Simulation summary

At the LDA on r2SCAN+rVV10 geometries level, a free-standing (110) film of 6 cation layers cut from rutile (P42/mnm) SnO2 (2×1 cell, bare, doped with 1 Ge for Sn per 43 Å² cell, dopants in the outermost cation layer) (remark: the same calculation in r2SCAN+rVV10 missed its lab check) shows a segregation energy from the film's middle (negative if favorable) of -0.090 eV per Ge.